First-principles data

Crystal & Symmetry & Method & Result \\
\hline
Cu$_{2}$AgAl$_{3}$O$_{6}$ & C2/m, no. 12 & PET-OMAD-S (machine-learned potential) & modulus of rigidity (Hill average) 70.66 GPa; Young's modulus E in the Hill approximation 186.4 GPa; Γ-point frequency of the computational cell's topmost phonon branch 727.6 cm^-1; ΔE$_{mix}$ vs. R$\bar{3}$m CuAlO$_{2}$ and R$\bar{3}$m AgAlO$_{2}$ 14.50 meV per atom; Poisson's ratio ν$_{H}$ in the Hill approximation 0.319; longitudinal sound speed in the polycrystalline material 6.921 km/s \\
Cu$_{2}$SiS$_{3}$ & Imm2, no. 44 & MACE-MPA-0 (machine-learned potential) & modulus of rigidity (Hill average) 32.11 GPa; Young's modulus E in the Hill approximation 84.75 GPa; Poisson's ratio ν$_{H}$ in the Hill approximation 0.320; longitudinal sound speed in the polycrystalline material 5.560 km/s; isotropic aggregate V$_{S}$ 2.864 km/s; Debye temperature derived from elastic moduli 365.9 K \\
WMoCrC$_{3}$ & P$\bar{6}$, no. 174 & PET-OMat-S (machine-learned potential) & modulus of rigidity (Hill average) 239.0 GPa; Young's modulus E in the Hill approximation 580.6 GPa; elastic stiffness coefficient c$_{11}$ 607.0 GPa; elastic stiffness coefficient c$_{12}$ 173.6 GPa; elastic stiffness coefficient c$_{13}$ 173.1 GPa; elastic stiffness coefficient c$_{33}$ 829.6 GPa \\
Ba3HgN2O & P4/mmm & SevenNet-0 (machine-learned potential) & modulus of rigidity (Hill average) 24.51 GPa; Young's modulus E in the Hill approximation 63.42 GPa; elastic stiffness coefficient c$_{11}$ 73.55 GPa; elastic stiffness coefficient c$_{12}$ 29.79 GPa; elastic stiffness coefficient c$_{13}$ 38.16 GPa; elastic stiffness coefficient c$_{33}$ 116.4 GPa \\
Cd4SO3 & P-43m & PBEsol & modulus of rigidity (Hill average) 14.80 GPa; Young's modulus E in the Hill approximation 42.10 GPa; Γ-point frequency of the computational cell's topmost phonon branch 423.2 cm^-1; ΔE$_{mix}$ vs. F$\bar{4}$3m CdS and F$\bar{4}$3m CdO 39.88 meV per atom; Poisson's ratio ν$_{H}$ in the Hill approximation 0.423; longitudinal sound speed in the polycrystalline material 4.270 km/s \\
Mg$_{2}$Ga$_{2}$S$_{3}$Te$_{2}$ & P$\bar{3}$m1, no. 164 & MACE-MPA-0+D3(BJ) (machine-learned potential) & modulus of rigidity (Hill average) 17.56 GPa; Young's modulus E in the Hill approximation 45.85 GPa; elastic stiffness coefficient c$_{11}$ 90.47 GPa; elastic stiffness coefficient c$_{12}$ 38.04 GPa; elastic stiffness coefficient c$_{13}$ 14.43 GPa; elastic stiffness coefficient c$_{33}$ 56.47 GPa \\
ordered Ba$_{0.25}$Sr$_{0.5}$Ca$_{0.25}$Se$_{0.5}$S$_{0.5}$ & P2/m, no. 10 & PET-OMat-S (machine-learned potential) & modulus of rigidity (Hill average) 27.77 GPa; Young's modulus E in the Hill approximation 68.77 GPa; Γ-point frequency of the computational cell's topmost phonon branch 218.1 cm^-1; ΔE$_{mix}$ vs. P2/m BaSr$_{2}$CaSe$_{4}$ and P2/m BaSr$_{2}$CaS$_{4}$ 23.26 meV per atom; Poisson's ratio ν$_{H}$ in the Hill approximation 0.238; longitudinal sound speed in the polycrystalline material 4.517 km/s \\
Hf$_{2}$NbMo$_{3}$ & R$\bar{3}$m, no. 166 & PET-OMAD-S (machine-learned potential) & modulus of rigidity (Hill average) 45.53 GPa; Young's modulus E in the Hill approximation 125.4 GPa; elastic stiffness coefficient c$_{11}$ 236.9 GPa; elastic stiffness coefficient c$_{12}$ 139.4 GPa; elastic stiffness coefficient c$_{13}$ 135.7 GPa; elastic stiffness coefficient c$_{33}$ 233.6 GPa \\
HfSn$_{2}$GeO$_{8}$ & Cmm2, no. 35 & SevenNet-l3i5 (machine-learned potential) & modulus of rigidity (Hill average) 93.81 GPa; Young's modulus E in the Hill approximation 241.8 GPa; Poisson's ratio ν$_{H}$ in the Hill approximation 0.289; longitudinal sound speed in the polycrystalline material 6.642 km/s; isotropic aggregate V$_{S}$ 3.618 km/s; Debye temperature derived from elastic moduli 526.2 K \\
CaPd2Al & Pmmn & PET-OMat-S (machine-learned potential) & modulus of rigidity (Hill average) 19.09 GPa; Young's modulus E in the Hill approximation 50.81 GPa; Poisson's ratio ν$_{H}$ in the Hill approximation 0.331; longitudinal sound speed in the polycrystalline material 3.650 km/s; isotropic aggregate V$_{S}$ 1.835 km/s; Debye temperature derived from elastic moduli 223.9 K \\
SrAg2PbCl6 & R-3 & PBEsol & modulus of rigidity (Hill average) 7.17 GPa; Young's modulus E in the Hill approximation 19.62 GPa; elastic stiffness coefficient c$_{11}$ 33.05 GPa; elastic stiffness coefficient c$_{12}$ 19.34 GPa; elastic stiffness coefficient c$_{13}$ 20.90 GPa \\
ordered Hg$_{0.125}$Cd$_{0.125}$Zn$_{0.75}$Se & P$\bar{4}$2m, no. 111 & PET-OMat-S (machine-learned potential) & modulus of rigidity (Hill average) 23.63 GPa; Young's modulus E in the Hill approximation 61.54 GPa; elastic stiffness coefficient c$_{11}$ 71.44 GPa; elastic stiffness coefficient c$_{12}$ 41.95 GPa; elastic stiffness coefficient c$_{13}$ 41.88 GPa; elastic stiffness coefficient c$_{33}$ 71.65 GPa \\
Sr$_{2}$PdPtAs$_{2}$ & Pc, no. 7 & MACE-MPA-0 (machine-learned potential) & modulus of rigidity (Hill average) 27.96 GPa; Young's modulus E in the Hill approximation 73.26 GPa; Γ-point frequency of the computational cell's topmost phonon branch 186.3 cm^-1; ΔE$_{mix}$ vs. I41md SrPtAs and I41md SrPdAs -5.170 meV per atom; Poisson's ratio ν$_{H}$ in the Hill approximation 0.310; longitudinal sound speed in the polycrystalline material 3.744 km/s \\
Rb$_{2}$ZnGeTe$_{4}$ & I$\bar{4}$2m, no. 121 & PET-OMAD-S (machine-learned potential) & modulus of rigidity (Hill average) 11.25 GPa; Young's modulus E in the Hill approximation 28.32 GPa; elastic stiffness coefficient c$_{11}$ 33.28 GPa; elastic stiffness coefficient c$_{12}$ 12.15 GPa; elastic stiffness coefficient c$_{13}$ 9.03 GPa; elastic stiffness coefficient c$_{33}$ 51.26 GPa \\
Ti$_{3}$GaAl$_{2}$ & Cmmm, no. 65 & PET-OMAD-S (machine-learned potential) & modulus of rigidity (Hill average) 62.72 GPa; Young's modulus E in the Hill approximation 158.4 GPa; Poisson's ratio ν$_{H}$ in the Hill approximation 0.263; longitudinal sound speed in the polycrystalline material 6.397 km/s; isotropic aggregate V$_{S}$ 3.627 km/s; Debye temperature derived from elastic moduli 481.4 K \\
ordered ScZr$_{0.5}$Ti$_{0.5}$Cu$_{4}$ & I4/mmm, no. 139 & PET-OMat-S (machine-learned potential) & modulus of rigidity (Hill average) 43.16 GPa; Young's modulus E in the Hill approximation 114.9 GPa; elastic stiffness coefficient c$_{11}$ 214.8 GPa; elastic stiffness coefficient c$_{12}$ 34.09 GPa; elastic stiffness coefficient c$_{13}$ 87.31 GPa; elastic stiffness coefficient c$_{33}$ 177.6 GPa \\